At the HSE level, the (11-20) surface of ZnGa4As4S (R3m) (6.0 Å film) shows a mean nearest-neighbour (NN) spacing of 2.396 Å, a height difference between the highest and lowest nuclei in the film of 4.511 Å and a shortest interatomic distance of 2.243 Å.